## Co6SnTeSe (I4mm), spins ferromagnetic
r2SCAN meta-GGA results
theoretical band gap: 0.00 eV

## VPd6In (P4/mmm), at 2.5 GPa
WC results
density of states within about 0.2 eV of the Fermi level: 0.580 states/eV per atom
spin polarisation near the Fermi level: 43.66 %
largest spin moment on one atom: 0.601 μB

## TlAg2AuS2 (C2/c)
r2SCAN meta-GGA results
formation energy: -0.21 eV per atom

## Na6O2ClBr (Cmmm)
r2SCAN meta-GGA results
volume: 18.2 Å³ per atom